First-principles data

Calculations on orthorhombic Al6Co5Mn (Cmmm, No. 65) with r²SCAN yield a V/N of 12 Å3/atom.

With r2SCAN+rVV10, we obtain for the (110) surface of YOs2SiC (Cmcm) a γ_surf of 2.4 J m⁻².

With r²SCAN, we obtain for rhombohedral KNdO2 (R-3m, No. 166) a G-modulus of 46 GPa and a Young's modulus (Y) of 115 GPa.

With r²SCAN, we obtain for cubic CoGeLiTi (F-43m, No. 216) a minimum anti-site pair energy of 1.44 eV.